Calculated properties

LaAlTeSe in Pm, -2.25% uniaxial strain along [010] by r²SCAN → volume per atom 27 Å^3/atom